Computed values

barium iron chromium oxide Ba2FeCrO5 (Pmma) by r2SCAN+U => calculated E_gap 1.72 eV
tetragonal CuFe2O4 (I41/amd) by HSE06 => calculated E_gap 2.15 eV
pseudowollastonite-type BaGeO3 by HSE06 => calculated E_gap 5.43 eV
Na2ZrTeO6 (P21/c) by HSE06 => calculated E_gap 4.72 eV